Simulation summary

[r2SCAN] ordered Rb₀.₅Na₀.₅IO₃ in Pm (remark: without LO-TO splitting): highest Γ-point phonon frequency = 804 cm⁻¹